DFT results

When the gas-phase dissociative electron attachment e⁻ + MoMeCl3 → MoMeCl2⁻ + Cl is calculated with B2GP-PLYP-D3(BJ)//ωB97X-D3(BJ) (remark: not checked against measurements), the thermochemical onset at 0 K is 1.79 eV.
When the gas-phase dissociative electron attachment e⁻ + IrI3 → IrI2⁻ + I is calculated with CCSD(T)//ωB97X-D3(BJ) (remark: not checked against measurements; includes a large, rough spin-orbit shift; a ground state's spin is unsure), the thermochemical onset at 0 K is -1.84 eV.
We ran scalar-relativistic r2SCAN on the krypton–tungsten neutral-atom pair in isolation (interaction energy as a fraction of the bare internuclear repulsion, lowest state identified) (remark: not checked against measurements) and found that its φ(r = 0.35 Å) is 0.0828, its φ(r = 0.4 Å) is 0.0648, its φ(r = 0.45 Å) is 0.0514, its φ(r = 0.5 Å) is 0.0409, its φ(r = 0.6 Å) is 0.0257 and its φ(r = 0.7 Å) is 0.0169.
We ran LAK on r2SCAN geometries on an O atom (of a hydroxyl; neighbours Zn at 2.05 Å (which has 4 O), In at 2.12 Å (5 O); H at 0.967 Å; 0.97 Å from the defect) at interstitial H (charge +1; as a hydroxyl; nearest metals In at 2.5 Å, Zn at 2.6 Å, Zn at 2.8 Å, Ga at 2.9 Å and Zn at 3.2 Å) in InGaZnO4 (amorphous, low density, 5.53 g/cm³) (remark: such values missed their lab check; a learned potential made the glass) and found that its ¹⁷O NMR quadrupolar coupling parameter C_Q is -6.50 MHz and its electric field gradient asymmetry parameter is 0.45.